Calculated properties

At the rev-vdW-DF2 level, the reaction CH3CH2OH* → CH2CH2OH* + H* on Ru(0001) precovered with 2.5 acac per nm² (1.59 nm² cell, acac: acetylacetonate) (remark: this method missed its lab check on clean surfaces' barriers; the clean surface's cell may differ in width) shows a ΔEa,app (covered − clean), with gas-phase reference states of 0.06 eV.

At the RPBE//rev-vdW-DF2 level, Ir(hfac)(CO)2* → Ir(CF3C(O)CC(CF3)O)(CO)2* + H* on Ir(211) with 2.2 Si atoms nm⁻² preadsorbed (1.82 nm² cell, hfac: hexafluoroacetylacetonate) (remark: it binds differently on the clean surface) shows a ΔEa,app (covered − clean), with gas-phase reference states of 0.19 eV.

According to optB88-vdW//rev-vdW-DF2, the reaction Rh(EtCp)(chd)* → Rh(chd)* + (EtCp)* on Rh(211) precovered with 1.1 (EtCp) per nm² (1.78 nm² cell, chd: 1,3-cyclohexadiene) (remark: the same calculation in rev-vdW-DF2 missed its lab check on clean surfaces' barriers; DFT didn't follow the whole path; the clean surface's value is doubtful) has a ΔEa,app (covered − clean), with gas-phase reference states of 0.34 eV.

At the r²SCAN+rVV10//rev-vdW-DF2 level, the reaction MoOCl4* → MoCl4* + O* on Mo(321) precovered with 7.2 CH3 per nm² (1.11 nm² cell) (remark: the same calculation in rev-vdW-DF2 missed its lab check on clean surfaces' barriers; the barrier may be too high, as the path starts above the reactants' lowest state; the layer rearranges into a higher form than its reference, and a lower one may exist; the search may have missed a lower arrangement of the layer; the clean surface's value is doubtful) shows a ΔEa,app (covered − clean), with gas-phase reference states of 5.10 eV.